Calculated properties

r²SCAN run on InTiF5 (Imm2) finished: volume = 19.1 Å³/atom